Simulation summary

| crystal | space group | case | functional | remark | defect formation energy [eV] |
|---|---|---|---|---|---|
| MgZn2O3 | P3m1 | neutral O-site vacancy (site 2 of 6), relative to the pure elements, supercell of 36 atoms | revPBE | doubtful: it includes the strain energy of another functional's geometry | 3.3 |
| TaW2N3 | P31c | neutral Ta-site vacancy, relative to the pure elements, supercell of 36 atoms | PET-OMat-S (machine-learned potential) | - | 0.2 |
| MgHgZnTe3 | P3m1 | neutral Mg-on-Zn antisite, 24-atom cell, from the pure elements | PET-OMAD-S+D3(BJ) (machine-learned potential) | - | -0.9 |
| Li2NiIn | F-43m | neutral Ni-on-Li antisite (next to 4 In and 4 Li), 32-atom cell, from the pure elements | GGA-PBEsol | - | 0.3 |
| Hf3ZrO8 | P1 | neutral O vacancy (site 1 of 8), 36-atom cell, from the pure elements | GGA-PBE | doubtful: it includes the strain energy of another functional's geometry | 6.4 |
| TiTa3Al2C2 | P3m1 | neutral Ta-site vacancy (site 2 of 3), relative to the pure elements, supercell of 32 atoms | TPSS | doubtful: it includes the strain energy of another functional's geometry | 3.9 |
| bismuth oxysulfide (Bi2O2S) | P-3m1 | neutral Bi-site vacancy, relative to the pure elements, supercell of 30 atoms | PET-OMat-S (machine-learned potential) | - | 4.3 |
| SrTiGeO5 | P21/c | neutral O-site vacancy (site 4 of 5), relative to the pure elements, supercell of 32 atoms | r²SCAN | doubtful: it includes the strain energy of another functional's geometry | 5.9 |
| TiNi6Al | P4/mmm | neutral Ti-on-Al antisite, relative to the pure elements, supercell of 32 atoms | PET-OMat-S (machine-learned potential) | - | -0.1 |
| ordered H2Cd0.5Zn0.5O2 | P2/m | neutral H-site vacancy (site 2 of 2), relative to the pure elements, supercell of 30 atoms | rev-vdW-DF2 | - | 2.4 |
| LiRuZn2 | Fm-3m | neutral Ru-on-Li antisite, relative to the pure elements, supercell of 32 atoms | LDA | doubtful: it includes the strain energy of another functional's geometry | 0.9 |
| Ti3MoAl8 | Amm2 | neutral C interstitial, relative to the pure elements, supercell of 36 atoms | GGA-PBEsol | - | 0.2 |